DFT results

* dissociation of Ir(acac)(CO)2* into Ir(CO)2* and acac* on Ir(111) holding 7.4 O adatoms per nm², 1.61 nm² cell, acac: acetylacetonate: rev-vdW-DF2 (remark: the barrier may be far too high, as the path may not begin at the reactant's lowest pose; DFT didn't follow the whole path) stretched Ir-O bond length in the TS geometry (bond breaking) 2.24 Å, TS imaginary mode frequency with a frozen slab (absolute value) 76 cm-1, net adsorbate charge at the transition state from Bader analysis -0.31 e, zero-point vibrational energy correction to the forward reaction barrier -0.06 eV